compound	system	theory	remark	indium-115 quadrupole coupling constant eQV_zz/h [MHz]	Voronoi atomic spin population ρ [electrons]
bixbyite In2O3	Si on the In site complexed with N on the O site, charge +1, spin 1/2, on the In site with 6 O at a mean 2.19 Å, about C1 symmetry, nucleus: In with 5 O at 2.13 to 2.40 Å and 1 N at 2.14 Å, 2.14 Å from the atom with the most spin	PBEsol on HSE06 geometries	this charge is never the stable one	-157	-0.003